HSE06 gives a Cu atom occupying a Mg lattice site (11-fold site) in Mg<sub>9</sub>Si<sub>5</sub> in P6<sub>3</sub>/m (substituted fraction x = 1/18) a substitution energy of 1.00 eV.

PBEsol gives ordered Zr<sub>3</sub>In<sub>0.5</sub>Al<sub>0.5</sub> in Pm-3 a length of lattice vector a of 5.527 angstrom.

HISS+SOC gives Ge<sub>2</sub>SbTeSe<sub>2</sub> in Pm a density of electronic states g(E) within roughly 0.4 eV on either side of the Fermi level of 0.169 states/eV per atom.

MACE-MPA-0 (machine-learned potential) gives the neutral Zr vacancy in ZrCo<sub>2</sub>Zn in Fm-3m (32-atom supercell, elemental reference states) a formation energy of 3.72 eV.

r²SCAN+D3(BJ)-ATM gives a Cd atom occupying a Sn lattice site in kesterite Cu<sub>2</sub>ZnSnS<sub>4</sub> (substituted fraction x = 1/4) a substitution energy of 0.39 eV.

r²SCAN predicts that a neutral Ru vacancy in Ti2RuRh in Fm-3m (32-atom cell, from the pure elements) has a formation energy of 1.90 eV.

PBEsol gives a neutral In interstitial in Ti5In3 in Cmmm (32-atom cell) a density of electronic states g(E) within roughly 0.4 eV on either side of the Fermi level of 1.128 states/eV per atom.

mBEEF predicts that Ba<sub>6</sub>Mg<sub>6</sub>In<sub>4</sub>GaGe in P-62m has a volume of 32.7 Å³/atom.

MS-B86bl predicts that a (10-10) film of Y3PSe2 (about 14 Å thick ({211} on the underlying cubic axes), with In for the outermost Y) has a density of electronic states g(E) within roughly 0.2 eV on either side of the Fermi level of 0.207 states/eV per atom.

PBEsol gives a Hf atom occupying a Ta lattice site in NaBa<sub>3</sub>TaO<sub>6</sub> in R-3c (substituted fraction x = 1/4) a M<sub>tot</sub> per cell of 1 μB and a maximum local spin moment of 0.088 μB.

LDA gives the TiTaGe (001) surface in I4/mmm (7.1 Å thick film) (remark: doubtful: it includes the strain energy of another functional's geometry) a specific surface energy of 1.55 J/m^2.

r²SCAN predicts that the Mo<sub>3</sub>CoNi<sub>2</sub>Si<sub>3</sub> (010) surface in Imm2 (4.0 Å thick film) has a ⟨d<sub>NN</sub>⟩ of 2.307 angstrom, a film thickness (nucleus to nucleus) of 2.425 angstrom and a minimum distance between any two atoms of 2.284 angstrom.

HISS gives SnPtSe4 in P-3m1 a calculated HOMO-LUMO gap of 0.158 eV.

r²SCAN gives the Y<sub>3</sub>C (11-20) surface in R-3m (3.5 Å thick film) a vacuum work function of 2.51 eV.

PBEsol+SOC gives TaRh in Pmma a density of electronic states g(E) within roughly 0.4 eV on either side of the Fermi level of 0.822 states/eV per atom.

rVV10 gives Ta3Te2Se4 in Cm a volume of 24.7 Å³/atom.